First-principles data

[RPBE+D4] C54 TiSi2(001)/bilayer-graphene coincidence interface with Sb at a substitutional Si site, one solute atom per 0.59 nm², matched at 1:4 surface cells, rotated by 0.1°, graphene strained by -2.8% and -3.4%, with a the shortest axis and c the longest (remark: not checked against measurements; an idealized interface, with no sites tried inside the graphene): segregation energy from a substitutional site in bulk TiSi2 (negative if bound) (most stable site) = -1.57 eV